Computed values

Crystal & Space group & Case & Method & Remark & e²qQ/h for ⁶⁹Ga [MHz] & Integrated spin magnetization in the atom's Voronoi volume [electrons] \\
\hline
wurtzite gallium nitride & P6$_{3}$mc, hexagonal & substitutional F on the N site paired with substitutional Ca on the Ga site, charge 0, spin 1/2, about C1 symmetry, nucleus: Ga with 3 N at 1.96 Å, with the most spin & DD-PBE0 on HSE06 geometries & this charge is never the stable one & 24.4 & 0.401 \\